Simulation summary

When Fr2RbEuCl6 (francium rubidium europium chloride) (space group R-3m, no. 166) is calculated with r2SCAN+rVV10, the mean electron mass is 20.00 electron masses.

We ran r2SCAN on Zn4FeSe5 (zinc iron selenide) (space group Cm, no. 8) and found that its mean electron mass is 9.70 electron masses.

When YFeSbO6 (space group P312, no. 149) is calculated with r2SCAN+U, the mean electron mass is 3.40 electron masses.

We ran r2SCAN+rVV10 on InSb3S6 (space group P21/m, no. 11) and found that its mean electron mass is 0.67 electron masses.

When NaDy(SO4)2·H2O (space group P3121, no. 152) is calculated with r2SCAN, the mean electron mass is 0.56 electron masses.

When Cs2CuMnI6 (cesium copper manganese iodide) (space group I4/mmm, no. 139) is calculated with r2SCAN+U+rVV10, the mean electron mass is 0.90 electron masses.

We ran r2SCAN on KBa3RuO6 (potassium barium ruthenium oxide) (space group R-3c, no. 167) and found that its mean electron mass is 20.00 electron masses.

When Rb2AgBi (space group Cmcm) is calculated with r2SCAN+rVV10, the mean electron mass is 0.21 electron masses.

When bismuth orthotantalate (BiTaO4) (space group Cm, no. 8) is calculated with r2SCAN, the mean electron mass is 0.74 electron masses.

When Ac2O(CN2)2 (space group C2/c, no. 15) is calculated with r2SCAN, the mean electron mass is 1.10 electron masses.

When LiRhZrO4 (lithium rhodium zirconium oxide) (space group Imma, no. 74) is calculated with r2SCAN, the mean electron mass is 0.89 electron masses.

We ran r2SCAN on OsO(PO4) (space group C2/c, no. 15) and found that its mean electron mass is 3.40 electron masses.

We ran r2SCAN+rVV10 on FrNa2PS4 (space group I-42m) and found that its mean electron mass is 0.79 electron masses.

We ran r2SCAN+rVV10 on C5H6N2O4 (space group C2/c) and found that its mean electron mass is 5.60 electron masses.

We ran r2SCAN on AgAl2O2(AsO4) (space group C2/c, no. 15) and found that its mean electron mass is 0.44 electron masses.

When La2NiSnO6 (lanthanum nickel tin oxide) (space group R-3, no. 148) is calculated with r2SCAN+U, the mean electron mass is 2.50 electron masses.

We ran r2SCAN+rVV10 on Ag5PSe4Br2 (space group Amm2, no. 38) and found that its mean electron mass is 0.20 electron masses.

When LiBaCuF6 (lithium barium copper fluoride) (space group P312, no. 149) is calculated with r2SCAN, the mean electron mass is 31.00 electron masses.

We ran r2SCAN on HoBi2O4Cl (space group P4/mmm, no. 123) and found that its mean electron mass is 0.29 electron masses.

When Na3AlSb2 (space group Ibam) is calculated with r2SCAN+rVV10, the mean electron mass is 0.55 electron masses.

When RbAu2F7 (rubidium gold fluoride) (space group C2/c, no. 15) is calculated with r2SCAN, the mean electron mass is 3.00 electron masses.

We ran r2SCAN on MnV4S8 (space group C2/m) and found that its mean electron mass is 14.00 electron masses.

When YZnInTe3 (yttrium zinc indium telluride) (space group P21/m, no. 11) is calculated with r2SCAN+rVV10, the mean electron mass is 0.26 electron masses.

When Li2SnI6 (lithium tin iodide) (space group P-31m, no. 162) is calculated with r2SCAN+rVV10, the mean electron mass is 0.53 electron masses.

We ran r2SCAN on K3Li2PbF9 (potassium lithium lead fluoride) (space group P-3m1, no. 164) and found that its mean electron mass is 1.30 electron masses.

We ran r2SCAN+rVV10 on C7H8OS2 (space group Pca21, no. 29) and found that its mean electron mass is 5.40 electron masses.

When PbFCl-type barium hydride chloride is calculated with r2SCAN, the mean electron mass is 0.56 electron masses.

When CsZnUTe3 (space group Cmcm) is calculated with r2SCAN+rVV10, the mean electron mass is 0.44 electron masses.

When C10H10Cl2N2S2Zn (space group C2/c, no. 15) is calculated with r2SCAN+rVV10, the mean electron mass is 5.20 electron masses.

We ran r2SCAN+rVV10 on Mg5MnSb4 (magnesium manganese antimonide) (space group P3m1, no. 156) and found that its mean electron mass is 0.41 electron masses.

When CaRuF6 (calcium ruthenium fluoride) (space group R-3, no. 148) is calculated with r2SCAN, the mean electron mass is 18.00 electron masses.

We ran r2SCAN+rVV10 on Ta3Se2 (tantalum selenide) (space group Aem2, no. 39) and found that its mean electron mass is 0.68 electron masses.